Computed values

Within r2SCAN+rVV10, Rb8Au2O3 [C2/m, #12] is found to have an enthalpy of formation of -0.81 eV per atom.